{"compound": "trigonal BaCa2Br6", "space_group": "P-31m, No. 162", "method": "r2SCAN+rVV10", "bulk modulus [GPa]": 23}
{"compound": "monoclinic TiV6Mo3", "space_group": "P2_1/m, No. 11", "method": "r2SCAN meta-GGA", "largest atomic moment [μB]": 0.89, "magnetisation [T]": 0.00, "size of the spin polarisation at Fermi level [%]": 0.00, "lead of parallel spins over the best other order [meV per magnetic atom]": -13}
{"compound": "BaMg4Ge3", "space_group": "P4/mmm", "method": "r2SCAN+rVV10", "volume [Å³ per atom]": 23.2}
{"compound": "monoclinic Y12Bi3SbO28(101)", "space_group": "C2/m, No. 12", "method": "r2SCAN meta-GGA", "surface energy [J/m²]": 0.94}
{"compound": "delafossite CuRhO2", "space_group": "R-3m, No. 166", "method": "HSE06 hybrid DFT", "theoretical least direct gap [eV]": 3.00}
{"compound": "orthorhombic Gd2HfS5", "space_group": "Pnma, No. 62", "method": "r2SCAN meta-GGA", "bulk modulus [GPa]": 89}
{"compound": "tetragonal ZrMoN", "space_group": "P4/nmm, No. 129", "method": "r2SCAN meta-GGA", "shear modulus [GPa]": 145, "Young's modulus [GPa]": 367}
{"compound": "Sn8Nb7O24(AsO4)", "space_group": "Cm", "method": "r2SCANh", "theoretical band gap with spin-orbit coupling [eV]": 2.57, "density [g/cm³]": 5.69, "energy above competing phases [meV/atom]": 167}
{"compound": "Ba5Bi2O2", "space_group": "P4/mmm", "method": "r2SCAN+rVV10", "net moment [μB per atom]": 0.00}
{"compound": "cubic La3Sn(221)", "space_group": "Pm-3m, No. 221", "method": "r2SCAN meta-GGA", "adsorption energy of whole NH3 in r2SCAN [eV]": -0.83}
{"compound": "hexagonal TiFe6Ge6(11-20)", "space_group": "P6/mmm, No. 191", "method": "r2SCAN meta-GGA", "work function [eV]": 4.08}
{"compound": "monoclinic BaTbAgS3", "space_group": "C2/m, No. 12", "method": "r2SCAN meta-GGA", "remark": "4f levels left out", "theoretical least direct gap [eV]": 1.31}
{"compound": "Li2CdGeS4", "space_group": "Pmn21", "method": "HSE06+D3", "energy of formation [eV per atom]": -1.00}
{"compound": "rhombohedral ZnPbBiSb(01-12)", "space_group": "R3m, No. 160", "method": "r2SCAN+rVV10", "surface energy [J/m²]": 0.50}
{"compound": "trigonal Ti6C(2-1-11)", "space_group": "P-31m, No. 162", "method": "r2SCAN meta-GGA", "surface energy [J/m²]": 2.12}
{"compound": "tetragonal Ga2MoO6", "space_group": "P4_2/mnm, No. 136", "system": "interstitial C", "method": "r2SCAN meta-GGA", "remark": "with the framework broken", "binding energy of one added C atom [eV]": -0.18}